DFT results

clean Rh(111) surface, reaction RuO4 → RuO3* + O*, 0.99 nm² slab cell, gas phase at 10 Pa by transition-state theory on optB88-vdW//r2SCAN+rVV10 (remark: r2SCAN+rVV10 missed its lab check on sticking probabilities; a higher saddle may lie on the way; a lower path may exist; its electronic state is in doubt; r2SCAN+rVV10's magnetism here may be an artefact) → log10 of the reverse rate constant in s⁻¹ (250 °C) 4.8, log10 of the reaction probability per collision (250 °C) 0.0
clean W(110) surface, reaction Hf(MeCp)2Me2 → C14H19Hf* + H* (by C-H scission; Hf(MeCp)2Me2 = dimethylbis(methylcyclopentadienyl)hafnium) at a full inhibitor layer of aniline (bound by aniline → C6H6N* + ½ H2; 2.7 per nm²), 1.48 nm² slab cell, gas phase at 10 Pa by transition-state theory on optB88-vdW//r2SCAN+rVV10 (remark: not checked against measurements; assumes that the H is carried off; with estimated vibrations) → log10 of the net rate per site in s⁻¹, ignoring competing reactions (150 °C) -5.7, log10 of the net rate per site in s⁻¹, ignoring competing reactions (250 °C) -5.2, log10 of the net rate per site in s⁻¹, ignoring competing reactions (350 °C) -4.9
bare TiN(100) surface, reaction MoCl5 → MoCl4* + Cl* at a full inhibitor layer of isopropanol (bound by iPrOH → C3H7O* + ½ H2; 5.0 per nm²), 1.78 nm² slab cell, gas phase at 10 Pa by transition-state theory on optB88-vdW//r2SCAN+rVV10 (remark: not checked against measurements; each molecule is taken to wait as the bound ion; from a constrained structure, not a true saddle; the adsorbed precursor is ionized, so this holds only at about one per cell; with estimated vibrations) → Arrhenius activation energy of the reaction from the adsorbed state (400 °C) 0.46 eV, log10 of the rate constant of the reaction from the adsorbed state in s⁻¹ (400 °C) 7.3, log10 of the forward rate per site in s⁻¹, ignoring the reverse reaction (400 °C) 4.1
amorphous HfO2 film surface with an areal OH density of 6.7/nm², reaction O-H* + HfCl4 → O-HfCl3* + HCl at a full inhibitor layer of trichloro(propyl)silane (bound by Si(nPr)Cl3 + H* → SiC3H7Cl2* + HCl; 2.5 per nm²), less one molecule per cell,, 1.19 nm² slab cell, gas phase at 10 Pa by transition-state theory on optB88-vdW//r2SCAN+rVV10 (remark: not checked against measurements; one patch of a glass that a learned potential made; with estimated vibrations) → log10 of the net rate per site in s⁻¹, ignoring competing reactions (150 °C) 2.7, log10 of the net rate per site in s⁻¹, ignoring competing reactions (250 °C) 4.0, log10 of the net rate per site in s⁻¹, ignoring competing reactions (350 °C) 4.1
Al2O3 (amorphous, 7.2 surface F per nm²), reaction Mo(PhEt)2 → Mo(PhEt)* + PhEt (Mo(PhEt)2 = bis(ethylbenzene)molybdenum), 2.22 nm² slab cell, gas phase at 10 Pa by transition-state theory on optB88-vdW//r2SCAN+rVV10 (remark: r2SCAN+rVV10 missed its lab check on sticking probabilities; a higher saddle may lie on the way; a lower path may exist; a structure isn't fully relaxed; one patch of a glass that a learned potential made; the saddle covers only part of the step; the slab has a lower form) → log10 of the net rate per site in s⁻¹, ignoring competing reactions (150 °C) -12.9, log10 of the net rate per site in s⁻¹, ignoring competing reactions (250 °C) -8.5, log10 of the net rate per site in s⁻¹, ignoring competing reactions (350 °C) -6.8, log10 of the net rate per site in s⁻¹, ignoring competing reactions (450 °C) -5.8
clean Ru(0001) surface, reaction TiBr4 → TiBr3* + Br* at a full inhibitor layer of (dimethylamino)trimethylsilane (bound by SiMe3(NMe2) → SiC5H14N* + ½ H2; 1.9 per nm²), surface cell area 1.57 nm² by r2SCAN+rVV10 (remark: the inhibitors move aside, over an unknown barrier) → reacting Ti-Br distance at the transition state 3.02 Å, reacting Ti-Ru distance at the transition state 3.30 Å, reacting Br-Ru distance at the transition state 2.70 Å
wurtzite-type CoO(0001) surface with a bridging OH coverage of 5.7 nm⁻² (model of the native oxide of Co), reaction O-H* + Mo(NtBu)2(NMe2)2 → O-Mo(NtBu)2(NMe2)* + HNMe2 (Mo(NtBu)2(NMe2)2 = bis(tert-butylimido)bis(dimethylamido)molybdenum), surface cell area 1.40 nm² by rev-vdW-DF2//r2SCAN+rVV10 (remark: not checked against measurements; this method nearly closes the oxide's gap) → reaction energy (from the separated reactants to the adsorbed products) -2.11 eV, reaction energy (from the separated reactants to the separated products) -1.32 eV, desorption energy of the gaseous product 0.80 eV
amorphous MoO3 with 4.1 OH per nm² (a model of molybdenum's native oxide), carrying the product of O-H* + Mo(NMe2)4 → O-Mo(NMe2)3* + HNMe2, reaction Mo(NMe2)3* + H2 → MoH(NMe2)2* + HNMe2, 1.46 nm² cell by r2SCAN+rVV10 (remark: its electronic state is in doubt; one patch of a glass that a learned potential made; the precursor's own reaction is doubtful) → H-N distance at the transition state (a bond that the reaction forms) 1.33 Å, Mo-H distance at the transition state (a bond that the reaction forms) 1.89 Å, H-H distance at the transition state (a bond that the reaction breaks) 1.08 Å, Mo-N distance at the transition state (a bond that the reaction breaks) 2.09 Å, lower bound on the transition state's imaginary frequency 1352 cm-1, zero-point correction to the transition-state energy (relative to the separated reactants) 0.13 eV
amorphous InGaZnO4 with 6.9 OH per nm², reaction O-H* + RuCp2 → O-Ru(C5H5)* + CpH (RuCp2 = bis(cyclopentadienyl)ruthenium), 1.16 nm² cell, gas at 10 Pa by transition-state theory on r2SCAN+rVV10 (remark: this method missed its lab check on sticking probabilities; one patch of a glass that a learned potential made; the product can fall back, so it assumes a further step that takes 1 s; the slab has a lower form; with estimated vibrations) → log10 of the net rate per site in s⁻¹, ignoring competing reactions (150 °C) -15.4, log10 of the net rate per site in s⁻¹, ignoring competing reactions (250 °C) -12.0, log10 of the net rate per site in s⁻¹, ignoring competing reactions (350 °C) -9.3, log10 of the net rate per site in s⁻¹, ignoring competing reactions (450 °C) -7.6
amorphous SiO2 film surface with an areal OH density of 4.1/nm², reaction [C6H5O3P]H* + MoO2Cl2 → [C6H5O3P]MoO2Cl* + HCl at a full inhibitor layer of phenylphosphonic acid (bound by PhPO3H2 + OH* → PC6H6O3* + H2O; 3.4 per nm²), less one molecule per cell,, surface cell area 1.45 nm² by rev-vdW-DF2//r2SCAN+rVV10 (remark: not checked against measurements; a chelated product may be lower; one patch of a glass that a learned potential made; the slab has a lower form) → reaction energy (from the separated reactants to the adsorbed products) -0.41 eV, reaction energy (from the separated reactants to the separated products) -0.10 eV
β-Si3N4(0001) with 6.0 OH and 6.0 NH per nm², carrying the product of O-H* + Ru(EtCp)(dmpd) → O-Ru(EtCp)* + Hdmpd, reaction Ru(EtCp)* + H2 → RuH* + EtCpH, surface cell area 1.50 nm² by HSE06-D3(BJ)//r2SCAN+rVV10 (remark: not checked against measurements; a lower path may exist; includes a rearrangement of the surface; the reference surface relaxed to a lower form; the slab has a lower form) → activation barrier (from the adsorbed state) 1.57 eV
bare Cu(111), (1-ethyl-1,4-cyclohexadiene)(ethylbenzene)ruthenium adsorbed on a full inhibitor layer of pyridine (bound by pyridine → C5H4N* + ½ H2; 4.7 per nm²), 1.48 nm² cell by optB88-vdW//r2SCAN+rVV10 (remark: not checked against measurements) → molecular adsorption energy (negative if bound) -0.91 eV